Calculated properties

Formula  Space group  Case  Method  Remark  ²⁷Al Fermi contact coupling A$_{iso}$ [MHz]  ²⁷Al dipolar hyperfine coupling b (A$_{∥}$ = a$_{iso}$ + 2b) [MHz]
alpha-Al$_{2}$O$_{3}$  -  F atom occupying an O lattice site next to a C atom occupying an O lattice site, charge 0, spin 1/2, about C1 symmetry, nucleus: Al with 4 O at 1.79 to 1.98 Å and 1 C at 1.93 Å, 1.93 Å from the atom with the most spin  DFT-HSE06  the isotropic part lacks core polarization  35.8  4.86
wurtzite AlN  #186  vanadium atom occupying an Al lattice site, charge +1, spin 1/2, about Cs symmetry, nucleus: Al with 4 N at 1.87 to 1.93 Å, 3.07 Å from the atom with the most spin, mean of 2 alike  DD-PBE0 on HSE06 geometries  sensitive to the k-mesh; the isotropic part lacks core polarization  14.6  1.29